Q: What does HISS give for Fe_Ga + H near the interface of amorphous HfO2 on amorphous InGaZnO4 (2.9 Å into the amorphous InGaZnO4 from interface 1) (remark: one site in one model; not checked against measurements)?
A: The binding energy (positive if bound) relative to a free H atom (charge +1 before and after) is 4.94 eV, the binding energy (positive if bound) relative to a free H atom (charge 0 before and after) is 3.20 eV, the binding energy (positive if bound) relative to a free H atom (Fermi level at the VBM of amorphous InGaZnO4) is 5.78 eV, the binding energy (positive if bound) relative to a free H atom (Fermi level at mid-gap of amorphous InGaZnO4) is 4.61 eV and the binding energy (positive if bound) relative to a free H atom (Fermi level at the CBM of amorphous InGaZnO4) is 3.20 eV.

Q: What does ωB97X-D3(BJ) give for the gas-phase ligand exchange Cu(dmap)2 + Zn(C2H5)2 → Cu(C2H5)(dmap) + Zn(C2H5)(dmap) (dmap: 1-dimethylamino-2-propoxide)?
A: The reaction entropy at 298 K and 1 bar is 13.6 J/(mol K) and the zero-point contribution to the reaction enthalpy is -0.9 kJ/mol.

Task: estimate the LAK on r2SCAN geometries result for a Ga atom (bonded to 4 O at 1.85 to 1.94 Å) in amorphous indium gallium oxide with an atomic In:Ga ratio of 1:5 (defect-free, quenched sample 7) (remark: such values missed their lab check; a learned potential made the glass).
Answer: quadrupole coupling C_Q of ⁷¹Ga -16.4 MHz

Q: What does rev-vdW-DF2 give for *CH3CHCHC → *CH2CHCHC + *H over Rh(100) (remark: this method missed its lab check)?
A: The activation barrier from the adsorbed reactant is 0.56 eV.

Q: What does r2SCAN molecular dynamics give for the recoil ejection of F from the surface of α-Al2O3(0001), clean to start with, with oxygen replaced by 2 fluorine atoms at 0.7 per nm² (kick along the outward normal to the F atom, which has 3 F-Al bonds to the surface and lies 2.33 Å below the highest atom, 1.37 nm² cell at 0 K, one trajectory after a recoil of 14.97 eV)?
A: The gain in potential energy (at 4.42 fs) is 0.89 eV, the gain in potential energy (at 9.07 fs) is 3.00 eV, the gain in potential energy (at 13.37 fs) is 5.12 eV, the gain in potential energy (at 19.34 fs) is 5.76 eV, the gain in potential energy (at 26.07 fs) is 5.87 eV and the gain in potential energy (at 34.82 fs) is 6.74 eV.

Q: What does hybrid DFT (HSE06) give for Sc on La's site in hexagonal La2O3 [P-3m1] (charge -1, spin 1/2, about Cs symmetry, nucleus: La with 7 O at 2.32 to 2.75 Å, 3.98 Å from the atom with the most spin, mean of 2 alike) (remark: hardly checked against measurements for such a metal; the cell is far too small for this state; the orbital term is left out, and may be large; the isotropic part lacks core polarization)?
A: The principal ¹³⁹La hyperfine value (smallest in size) is 17.0 MHz, the principal ¹³⁹La hyperfine value (middle in size) is 17.8 MHz and the principal ¹³⁹La hyperfine value (largest in size) is 18.1 MHz.

Task: estimate the RPBE ΔSCF on r2SCAN+rVV10 geometries result for an O atom (bonded to H and C, and to Pd of the surface) of intact adsorbed MeOH on bare Pd(111) (coverage 0.95 per nm²) (remark: not checked against measurements).
Answer: core-level O 1s binding-energy shift (relative to O bonded to H and C in gaseous MeOH, after adding the adsorbate-free surface's work function) -1.42 eV

Q: What does r2SCAN+rVV10 give for an O atom (in C5H10O2; bonded to C, and to Si of the surface) of reacted tBuCOOH (turned into C6H13O2 (with CH3 from the slab, on Si)) on amorphous SiO2 bearing 2.1 trimethylsiloxy (OSiMe3) groups and 2.1 OH per nm² (coverage 0.69 per nm²) (remark: one small patch, and a learned potential made the glass; the surface is metastable, as it has a lower form; other products may be lower)?
A: The bond length O-C is 1.42 Å, the bond length O-Si (to the surface) is 1.64 Å and the height above the adsorbate-free surface's top heavy atom is -0.6 Å.

Q: What does hybrid DFT (HSE06) give for zirconium-site platinum in HfZrO4 [P-1] (an ordered alloy) (remark: spin-orbit coupling matters here, and is left out; less sure for a partly filled d or f shell; the host's gap may be too narrow)?
A: The transition level above valence band (+1/0) is 0.85 eV, the transition level below conduction band (+1/0) is 4.60 eV, the transition level above valence band (0/-2) is 2.96 eV, the transition level below conduction band (0/-2) is 2.49 eV, the transition level above valence band (-2/-4) is 4.69 eV and the transition level below conduction band (-2/-4) is 0.76 eV.

Task: estimate the r2SCAN+rVV10 result for the etch step F(g) → F (on the site's own Si), with none of the surface's bonds parted (the first reaction of F• near the Si-Si back bond of (*Si)3SiCl) on Si(111) whose top-layer Si atoms each carry one Cl (1.15 nm² cell) (remark: its electronic state is in doubt; the etchant has already bound at the start; the saddle may be that of another motion).
Answer: zero-point correction to the activation barrier (from the start of the path) -0.03 eV and zero-point correction to the transition-state energy (relative to the separated reactants) 0.03 eV

Q: What does G0W0@ωB97X-D3(BJ)//ωB97X-D3(BJ) give for gaseous CoFCl(tmeda) (name: chlorofluoro(tetramethylethylenediamine)cobalt) (remark: not checked against measurements)?
A: The binding energy of occupied level 43 (counted from the highest, with levels of like energy grouped) is 23.6 eV, the binding energy of occupied level 44 (counted from the highest, with levels of like energy grouped) is 23.6 eV, the binding energy of occupied level 45 (counted from the highest, with levels of like energy grouped) is 25.1 eV, the binding energy of occupied level 46 (counted from the highest, with levels of like energy grouped) is 29.6 eV, the binding energy of occupied level 47 (counted from the highest, with levels of like energy grouped) is 29.9 eV and the binding energy of occupied level 48 (counted from the highest, with levels of like energy grouped) is 32.9 eV.

Task: estimate the HSE06 ΔSCF on r2SCAN geometries result for the boron–magnesium complex (B(N)–Mg(B)) in hexagonal BN (at the measured lattice, charge -1, atom: Mg with 3 N at 1.93 to 2.24 Å and 1 B at 2.31 Å, part of the defect) (remark: such values missed their lab check, which had only other elements; the frozen core may make Mg's shifts 10 to 20% too large; less sure, as charge may have moved towards the hole).
Answer: core-level Mg 2p binding-energy shift (relative to Mg on B's site at charge -1) 1.57 eV

Q: What does rev-vdW-DF2//r2SCAN+rVV10 give for SiH2Cl2 on hydroxylated MgO(111) with a bridging-OH density of 13.1 per nm² (coverage 1.09 per nm², intact) (remark: not checked against measurements; at best metastable, as a reacted form is lower in r2SCAN+rVV10; a bond of the surface opens)?
A: The adsorption energy (negative if bound) is -0.82 eV.

Task: estimate the DFT (r2SCAN) result for Ru substituting for Ni at the (111) twin boundary in MnP-type NiSi (0.88 solute atoms per nm²) (remark: not checked against measurements).
Answer: segregation energy from the same sort of site in bulk NiSi (negative if bound) (most stable site) -0.33 eV

Task: estimate the r2SCAN-D4/SMD//B3LYP-D4 with no outer waters result for the aqueous equilibrium [Cu(C3H4N2)2(H2O)4]²⁺ + C3H4N2 ⇌ [Cu(C3H4N2)3(H2O)2]²⁺ + 2 H2O (ligand, in any protonation state: imidazole) (remark: the same calculation in ωB97M-V/SMD missed its lab check; the method's mean absolute error on like measurements is 10.1 log units).
Answer: log10 of the binding constant at 25 °C 5.9

Q: What does r2SCAN+rVV10 give for charge-compensated Al-doped tetragonal ZrO2 (P42/nmc) with Al on 12.5% of cation sites and vacancies on 3.12% of O sites (clamped to the polar phase's (001) plane at -2% biaxial strain, in its own lowest orientation, one quasi-random Zr28Al4O62 cell) (remark: the tetragonal cell is distorted, and is tetragonal only on average)?
A: The volume per cation site is 32.51 Å³ and the mean in-plane stress (positive if tensile) is -5.0 GPa.